First-principles data

r²SCAN+D4 run on AgRb₃Cs₂O₂Te in Pmm2, no. 25 finished: formation energy per atom = -1.11 eV atom⁻¹
PBEsol run on Sr₃Ca₂BaF₆ in C2/m, no. 12 finished: formation energy per atom = -2.82 eV atom⁻¹
PBEsol run on Ga3AlP2N2 in Pm finished: formation energy per atom = -0.46 eV atom⁻¹
PBEsol run on Pb₂RuBaO₆ in R3̄, no. 148 finished: formation energy per atom = -1.40 eV atom⁻¹
PBEsol run on AlGa₃PN₃ in Pm, no. 6 finished: formation energy per atom = -0.55 eV atom⁻¹
SG4 run on RbKAuAs in P21/m (remark: doubtful: it includes the strain energy of another functional's geometry) finished: formation energy per atom = -0.40 eV atom⁻¹
HSE06 run on Na4OBrI in I4mm finished: formation energy per atom = -1.45 eV atom⁻¹
HSE06 run on RhAuSn2 in P-3m1 (remark: doubtful: it includes the strain energy of another functional's geometry) finished: formation energy per atom = -0.42 eV atom⁻¹
WC run on RbAuF₄ (rubidium tetrafluoroaurate(III)) in Immm, no. 71 finished: formation energy per atom = -1.79 eV atom⁻¹
HSE06 run on MgLiKO₂ in C2/m, no. 12 finished: formation energy per atom = -1.98 eV atom⁻¹
PET-OMat-S (machine-learned potential) run on Au₉Pt₂Ni in C2/m, no. 12 finished: formation energy per atom = 0.02 eV atom⁻¹
PET-OMat-S (machine-learned potential) run on Zr₂VSe₃S₃ in P1, no. 1 (remark: doubtful: it includes the strain energy of another functional's geometry) finished: formation energy per atom = -1.16 eV atom⁻¹
HSE06 run on Pd₂ZrMg in P4/mmm, no. 123 (remark: doubtful: it includes the strain energy of another functional's geometry) finished: formation energy per atom = -0.76 eV atom⁻¹
SevenNet-0+D3(BJ) (machine-learned potential) run on SiSbH in P3m1, no. 156 finished: formation energy per atom = 0.14 eV atom⁻¹
MACE-MPA-0 (machine-learned potential) run on SnPtO4 in P2/m (remark: doubtful) finished: formation energy per atom = -1.19 eV atom⁻¹
PET-OMAD-S (machine-learned potential) run on Ba4MgSe5 in R-3m finished: formation energy per atom = -1.82 eV atom⁻¹
BLYP run on SnMgAgNaS₄ in I4̄, no. 82 finished: formation energy per atom = -0.85 eV atom⁻¹
HSE06 run on BiNi₅Te₂ in I4/mmm, no. 139 (remark: doubtful: it includes the strain energy of another functional's geometry) finished: formation energy per atom = -0.11 eV atom⁻¹
PBEsol run on VTaSi₄ in Cm, no. 8 finished: formation energy per atom = -0.16 eV atom⁻¹
rev-vdW-DF2 run on GaTe (gallium monotelluride) in R3m, no. 160 finished: formation energy per atom = -0.32 eV atom⁻¹; vs experiment: GaTe (C2/m): formation enthalpy -78.8 kJ/mol, or -0.40835 eV/atom (298 K, calorimetry)
PBEsol run on ZnHg₂CdS₄ in R3m, no. 160 finished: formation energy per atom = -0.44 eV atom⁻¹
rSCAN run on Ni₂LaGe in R3̄m, no. 166 (remark: doubtful: it includes the strain energy of another functional's geometry) finished: formation energy per atom = -0.56 eV atom⁻¹
PBEsol run on La3SnO in Pm-3m finished: formation energy per atom = -1.60 eV atom⁻¹
PBEsol run on Mo₂HfSiC₄ in P3m1, no. 156 finished: formation energy per atom = 0.11 eV atom⁻¹
LDA run on InAl₂Y₆Mg₃ in Immm, no. 71 (remark: doubtful: it includes the strain energy of another functional's geometry) finished: formation energy per atom = -0.33 eV atom⁻¹
r²SCAN run on InB₃N₂As₂ in P3m1, no. 156 finished: formation energy per atom = 0.11 eV atom⁻¹
r²SCAN run on BaCaZn2Ga2 in P-3m1 finished: formation energy per atom = -0.45 eV atom⁻¹
HSE06 run on In₂Ga₄AsP₃Bi₂ in C2, no. 5 finished: formation energy per atom = -0.21 eV atom⁻¹
PBEsol+D3(BJ) run on Pb₂CGe in P3m1, no. 156 (remark: doubtful: it includes the strain energy of another functional's geometry) finished: formation energy per atom = 1.10 eV atom⁻¹
HSE06 run on Al₃GaP₃Sb in Cm, no. 8 finished: formation energy per atom = -0.50 eV atom⁻¹
r²SCAN run on AlPdMg₄ in I422, no. 97 finished: formation energy per atom = -0.31 eV atom⁻¹
r²SCAN run on InAlZnSc₃ in I4/mmm, no. 139 finished: formation energy per atom = -0.48 eV atom⁻¹